DFT results

* anatase TiO2 with 1 Nd for Ti and 1 F for O in 16 formula units, lowest arrangement found, stress-free, space group P1, the ideal anatase cell's axes a ≤ b: DFT (PBEsol) (remark: the same calculation in PBEsol on the r2SCAN+rVV10 structure missed its lab check) high-frequency dielectric constant along a 6.26, high-frequency dielectric constant along b 6.45, ε∞ (E ∥ c) 5.93
* (In, Ta) co-doped SrZrO3 perovskite (1 In and 1 Ta on Zr sites per 8 f.u.), most stable configuration found, fully relaxed, P-1 symmetry, pseudocubic a ≤ b ≤ c: PBEsol on r²SCAN+rVV10 geometries (remark: this method missed its lab check) high-frequency dielectric constant along a 4.63, high-frequency dielectric constant along b 4.65, ε∞ (E ∥ c) 4.65